Within DD-PBE0 on HSE06 geometries, Ru on Zr's site in monoclinic ZrO2 (P21/c) (charge -1, spin 1/2, about C1 symmetry, nucleus: Zr with 7 O at 2.05 to 2.27 Å, 3.17 Å from the atom with the most spin) (remark: hardly checked against measurements for such a metal; the isotropic part lacks core polarization) is found to have a ⁹¹Zr anisotropic hyperfine coupling constant b (A∥ = a + 2b) of -0.74 MHz.